DFT results

Within r2SCAN meta-GGA, monoclinic La2Pt4B in P21/m is found to have a states at the Fermi level of 0.34 per eV per atom.

orthorhombic BaSrPH in Amm2 was studied in r2SCAN+rVV10, where its nearest neighbours (Sr–H) equals 2.52 Å, its nearest neighbours (Ba–H) equals 2.95 Å and its nearest neighbours (Sr–P) equals 2.95 Å.

SrPd3Zn9 in C2/m was studied in r2SCAN meta-GGA, where its interband ε2 (3 eV) equals 8.0 and its interband ε2 (5 eV) equals 4.9.

Within HSE06 hybrid DFT, triclinic VO2 in P1 is found to have a theoretical least direct gap of 1.94 eV.